Crystal & Symmetry & Theory & Remark & Result \\
\hline
Au$_3$I$_5$ & I4/m & DFT-HSE06 & - & calculated band gap 0.2 eV \\
NaPd3B & P6/mmm & DFT-r2SCAN & - & magnetic moment per atom 0.0 μB/atom \\
CoTeO$_2$F$_2$ & I4$_1$md & a study of an altermagnet's splitting in HSE06 (with r2SCAN's k-mesh correction) & - & average altermagnetic spin splitting (HSE06) 0.078 eV \\
Na$_2$CuFe$_3$O$_8$ & Pm & DFT-r2SCAN & the magnetic order is undecided & magnetic moment per atom 0.0 μB/atom \\
RbMnO$_4$ & I4$_1$/a & DFT-PBE & - & E$_{form}$ -1.6 eV per atom \\
Cs$_2$PbTa$_2$O$_7$ & R$\bar{3}$m & DFT-r2SCAN & - & electronic dielectric permittivity ε$_{el}$ (r2SCAN meta-GGA) 2.91 \\
Ni3Sn-type LaAl$_3$ & - & DFT-r2SCAN & - & average volume per atom 22 Å^3/atom \\
LiNi$_2$RhO$_6$ & C2/m & DFT-r2SCAN & - & volumetric mass density 5.17 g/cc; energy relative to competing phases 75 meV atom⁻¹; cohesive energy per atom 4.49 eV per atom \\